{"compound": "HgAl(102) surface", "space_group": "No. 129", "system": "slab: large", "method": "r2SCAN meta-GGA", "E_ads(Cl) from r2SCAN [eV]": -1.38}
{"compound": "TiBeC(10-14) surface", "space_group": "No. 194", "system": "slab: large", "method": "r2SCAN meta-GGA", "E_ads(Cl) from r2SCAN [eV]": -2.85, "r2SCAN-calculated adsorption energy E_ads for OH [eV]": -2.83, "r2SCAN adsorption energy of Cl relative to that of OH [eV]": -0.02}
{"compound": "Mg6Cu16Si7", "space_group": "Fm-3m", "system": "slab: large", "method": "r2SCAN meta-GGA", "E_ads(Cl) from r2SCAN [eV]": -1.93, "r2SCAN-calculated adsorption energy E_ads for OH [eV]": -1.48, "r2SCAN adsorption energy of Cl relative to that of OH [eV]": -0.45}
{"compound": "Ni12Cu2Al13Ge2", "space_group": "P4/m", "method": "r2SCAN meta-GGA", "E_ads(Cl) from r2SCAN [eV]": -1.46}
{"compound": "Ni6ZnGa5", "space_group": "P-3m1", "system": "slab: large", "method": "r2SCAN meta-GGA", "remark": "−1.30 eV on another face", "E_ads(Cl) from r2SCAN [eV]": -1.01}
{"compound": "AlNbTe(001) surface", "space_group": "No. 129", "system": "slab: large", "method": "r2SCAN meta-GGA", "E_ads(Cl) from r2SCAN [eV]": -0.36}
{"compound": "CuBe3(0001) surface", "space_group": "No. 194", "system": "slab: large", "method": "r2SCAN meta-GGA", "E_ads(Cl) from r2SCAN [eV]": -1.27, "r2SCAN-calculated adsorption energy E_ads for OH [eV]": -1.57, "r2SCAN adsorption energy of Cl relative to that of OH [eV]": 0.30}
{"compound": "Mg3Cu2Al(111) surface", "space_group": "No. 227", "system": "slab: large", "method": "r2SCAN meta-GGA", "E_ads(Cl) from r2SCAN [eV]": -2.06, "r2SCAN-calculated adsorption energy E_ads for OH [eV]": -1.90, "r2SCAN adsorption energy of Cl relative to that of OH [eV]": -0.17}